Computed values

An O atom (bonded to 2 In, 1 Ga and 1 Zn; 3.73 Å from the defect) at interstitial H (charge -1; as a hydroxyl; nearest metals Zn at 2.6 Å, Zn at 2.7 Å, In at 2.7 Å, Ga at 3.0 Å and Zn at 3.2 Å) in amorphous InGaZnO_x (In/Ga/Zn molar ratio 2/1/2) was studied in HSE06 on r2SCAN geometries (remark: such values missed their lab check; a learned potential made the glass; it may ionize in a larger cell; metals trap two of the electrons, and in HSE06 such forms are almost never as stable as charge +1; includes a lasting rearrangement of the glass), where its C_Q (e²qQ/h) of ¹⁷O equals -1.99 MHz.

a bilayer of WSiGeN4 (N-Ge-N-W-N-Si-N from the bottom) on MoSi2N4 in AbBcBbA BaAcAaB stacking (stacking listed bottom to top, anions in uppercase, layers strained to a common in-plane lattice constant) was studied in DFT (LDA) (remark: not checked against measurements), where its valence band maximum with respect to the top-surface vacuum level equals -4.819 eV and its conduction-band minimum (CBM) measured from the upper-surface vacuum level equals -3.393 eV.

Within RPBE//rev-vdW-DF2, the decomposition of adsorbed SiCl₄ to adsorbed SiCl₃ and adsorbed Cl on silicon-terminated NiSi₂(111) with 13.0 preadsorbed silicon atoms per square nanometer (A = 1.15 nm²) (remark: the surface itself rearranges; the saddle is mainly another motion than the bond's breaking) is found to have a transition-state energy relative to the separately adsorbed products of 1.84 eV.

P on S's site in free-standing monolayer WS2 (2H) under 2% biaxial tension was studied in r2SCAN+rVV10 (remark: not checked against measurements), where its formation energy when neutral (from black P and α-S) equals 1.95 eV.

the first transition state in the aqueous cleavage of the Ti-O bond of Ti(OH)3-OSi(OH)3 (a cluster model of a silicate of Ti) by H2O2 (keeping its O-O bond) (3 further explicit waters, etchant at 1 mol/L, a path on which the metal first binds the new group; at this point: Ti-O forms) was studied in ωB97M-V/SMD//B3LYP-D4, where its Wiberg bond order (WBO) of the titanium–oxygen bond to the leaving group equals 0.92 and its Ti-O WBO (bond being formed) equals 0.07.

gaseous Ni(OAc)2 (name: bis(acetato)nickel) was studied in G0W0@ωB97X-D3(BJ)//ωB97X-D3(BJ) (remark: not checked against measurements; a ground state's spin is unsure), where its binding energy of occupied level 31 counted down from the HOMO, degenerate levels counted once equals 33.5 eV.

Within DFT-HSE06, interstitial Ru in MgAl2O4 spinel (Fd-3m) (remark: a lower state may be missing; a charge may not be stable; the carriers may be the host's own; this method missed its lab check) is found to have a highest stable charge state of 5 e.

Within r2SCAN+rVV10, an orthorhombic (Pca2_1) Hf₀.₅Zr₀.₅O₂(001) ferroelectric capacitor with Ti-terminated TiN(111) electrodes at zero bias (8 cation planes thick, ordered alloy, rock-salt TiN strained to fit the film, abrupt single-domain model, polarization counted from cubic fluorite, with Ru in place of the metal of the electrode's first plane at its top interface, polarized toward the top interface, at the interface that the polarization points away from) (remark: not checked against measurements) is found to have an areal density of O(film)–Ti(electrode) contacts of 22.7 per nm², a min. contact length (film O to electrode Ti) of 2.06 Å, a mean contact distance d(O_film–Ti_electrode) of 2.15 Å, an areal density of Zr(film)–Ti(electrode) contacts of 13.9 per nm², a min. contact length (film Zr to electrode Ti) of 2.96 Å and a mean contact distance d(Zr_film–Ti_electrode) of 3.51 Å.

Within PBE0-D3(BJ)/SMD//B3LYP-D4, aqueous Ge–Ge bond scission in the Ge model cluster GeH₂(GeH₃)–GeH₃ by HF (extra explicit H2O: 6, etchant: 1 mol/L, pathway: direct, no adduct) (remark: this method missed its lab check) is found to have a Gibbs energy change ΔG for forming the prereaction complex from the separated reactants at 25 °C of 23.3 kJ/mol, a TS Gibbs energy relative to the separated reactants at 25 °C (Ge-F formation, Ge-Ge rupture, H transfer) of 163.4 kJ/mol and a relative Gibbs energy of the post-reaction complex (25 °C, separated reactants as zero) of 57.7 kJ/mol.

the reaction NbI5* → NbI4* + I* on Si-terminated NbSi2(10-12) precovered with 9.8 H per nm² (1.53 nm² cell) was studied in harmonic transition-state theory on rev-vdW-DF2 (remark: this method missed its lab check on clean surfaces' barriers; the surface itself rearranges; the layer rearranges into a higher form than its reference, and a lower one may exist; any barrier to entering the layer is left out; may be too fast, as any rise to the separated fragments isn't counted), where its log10(reaction probability per collision from the gas) at 300 °C, site blocking by the layer ignored equals 0.0.

The 36 Ga atoms in amorphous In-Ga-Zn oxide (In:Ga:Zn = 1:2:1) (defect-free, quenched sample 7) was studied in DFT-r2SCAN (remark: not checked against measurements; a learned potential made the glass), where its atom-to-atom spread (1σ) of the initial-state Ga 1s shift equals 0.22 eV, its lowest initial-state Ga 1s core-level shift (CLS) with respect to the mean binding energy equals -0.60 eV and its largest upward shift of the Ga 1s core-level binding energy from its site-averaged value (initial-state model) equals 0.31 eV.

Within ωB97X-D3(BJ), the pre-reaction complex of the gas-phase protolysis Nb(CH₃)₃Cl₂ + N₂H₄ → Nb(NH₂NH)(CH₃)₂Cl₂ + CH₄ (singlet state) is found to have a Nb-C bond length (bond that breaks during the reaction) of 2.23 Å, a Mayer bond order (MBO) of the Nb–C bond cleaved during the reaction of 0.99, a H-N bond length (bond that breaks during the reaction) of 1.01 Å, a Mayer bond order (MBO) of the H–N bond cleaved during the reaction of 0.93, a Nb-N bond distance (bond that forms during the reaction) of 2.27 Å and a Mayer bond order of the Nb–N bond formed in the reaction of 0.81.